First-principles data

Compound & Symmetry & Theory & Bulk modulus K [GPa] \\
\hline
Bi$_{6}$Ti$_{3}$MoO$_{18}$ & #1 & r²SCAN & 72 \\